HfZrO4 in Pc, yttrium-for-hafnium substitution next to a magnesium-for-hafnium substitution (Y_Hf–Mg_Hf), polar orthorhombic phase, Hf and Zr in alternate (001) planes, charge -1 by r²SCAN => Bader partial charge q on one oxygen atom lying 4.1 Å from the defect center -1.35 e
monoclinic HfO2, lithium interstitial defect next to a titanium-for-hafnium substitution (Li_i–Ti_Hf), net spin 0 μB at charge +1 and 1 μB at charge 0 by r²SCAN (remark: from an extrapolated curve; such barriers missed their lab check, and real ones can be far lower) => classical activation energy for electron capture at charge +1, from the CC diagram 0.16 eV
Hf_Si close to the HfO2–Si(001) interface, 1.3 Å into the Si from interface 2, the lower (001) face of Si against HfO2, at a site bonded to 4 Si by HSE06 (remark: one site in one model; includes a wider rearrangement of the stack; not converged with the cell's size; its depth differs with its charge) => E(+2/0) − EV, with EV of Si 0.59 eV, thermodynamic transition level (+2/0), energy below the conduction band minimum of Si 0.54 eV, trap energy ET − EV for the +2/0 transition, with respect to the a-HfO2 valence band 3.44 eV, trap level (+2/0) below EC of a-HfO2 2.11 eV
Si, substitutional sulfur atom next to a substitutional gold atom (S_Si–Au_Si), charge 0, spin 1/2, about Cs symmetry by r²SCAN on HSE06 geometries => total gold spin population 0.19 electrons, total sulfur spin population 0.01 electrons, total silicon spin population 0.79 electrons
α-cristobalite SiO2(101) with a single-silanol surface concentration of 4.9 × 10¹⁴ cm⁻², reaction O-H* + SnEt4 → O-SnEt3* + C2H6 (first ligand exchange), 1.63 nm² cell by rev-vdW-DF2//r²SCAN+rVV10 (remark: r2SCAN+rVV10 missed its lab check on barriers) => E(TS) − E(adsorbed reactants) 0.90 eV, ΔE‡ relative to separated reactants 0.30 eV, activation barrier for the reverse reaction, starting from the adsorbed products 1.94 eV, largest energy rise from any state to any later state along the reaction coordinate, including product desorption 0.90 eV
amorphous In-Ga-Zn oxide (In:Ga:Zn = 1:4:1), Ga atom (with a share of the trapped electrons; neighbours O at 1.86, 1.87 and 2.00 Å; nearest metal Ga at 2.47 Å; 1.52 Å from the defect) at an O vacancy (charge 0; the missing O was bonded to 3 Ga; nearest metals Ga at 1.5 Å, Ga at 1.7 Å, Ga at 2.5 Å, Ga at 3.3 Å and Ga at 3.5 Å) by LAK ΔSCF on r²SCAN geometries (remark: not checked against measurements; a learned potential made the glass) => ΔBE(Ga 2p) relative to the Ga mean in the defect-free film -0.43 eV
SiCl4 on silicon-terminated CoSi2(111) with a pre-existing N,N′-diisopropylacetamidinate (iPr-amd) coverage of 1.3 per nm², 1.49 nm² cell, iPr-amd: N,N'-diisopropylacetamidinate by rev-vdW-DF2 (remark: this method missed its lab check on clean surfaces; the clean surface's cell may differ in width) => ΔE_ads relative to the clean surface (positive = weaker adsorption) -0.06 eV
baddeleyite (ZrO2), selenium-for-oxygen substitution (Se_O), on the O site with 4 Zr neighbours at a mean 2.21 Å, net spin 0 μB at charge +4 and 1 μB at charge +3, in a metastable form at charge +3 by HISS (remark: it has rearranged away from the named sites; one charge is never the lowest (negative U); the carrier changes its orbital on the way; the host also self-traps holes; such barriers missed their lab check, and real ones can be far lower) => classical hole capture barrier at charge +3 from the configuration coordinate diagram 0.16 eV, Marcus activation energy for hole capture by the defect in charge state +3 0.17 eV
amorphous InGaZnO_x (In/Ga/Zn molar ratio 10/1/1), In atom (bonded to 6 O at 2.08 to 2.34 Å), defect-free, quenched sample 6 by LAK on r²SCAN geometries (remark: such values missed their lab check, which had only other elements; a learned potential made the glass) => indium-115 quadrupolar coupling C_Q -218 MHz
amorphous In-Zn oxide (In:Zn = 2:1), O atom (bonded to 3 In and 1 Zn at 1.92 to 2.47 Å), defect-free, quenched sample 5 by LAK on r²SCAN geometries (remark: such values missed their lab check; a learned potential made the glass) => oxygen-17 quadrupolar coupling C_Q 1.06 MHz
amorphous InGaZnO_x (In/Ga/Zn molar ratio 2/1/3), 36 Zn atoms, defect-free, quenched sample 7 by LAK on r²SCAN geometries (remark: such values missed their lab check; a learned potential made the glass) => mean absolute C_Q(⁶⁷Zn) (all sites) 22.4 MHz, average absolute ⁶⁷Zn NQCC (C_Q) across the 30 sites bonded to 4 O atoms 22.4 MHz, average absolute ⁶⁷Zn NQCC (C_Q) across the 5 sites bonded to 5 O atoms 16.1 MHz
aqueous oxidation of the Si-Sb bond of SiF3-SbH2 (a cluster model of antimony-doped silicon) by HO2⁻, 3 further explicit waters, etchant at 1 mol/L, multistep oxidation by PBE0-D3(BJ)/SMD//B3LYP-D4 (remark: this method missed its lab check) => Gibbs free energy of activation ΔG‡ at 25 °C for the greatest climb from the reactants or any previously reached minimum 23.5 kJ mol⁻¹, log10 of the per-bond transition state theory rate in s⁻¹ at 25 °C in 1 M etchant 8.7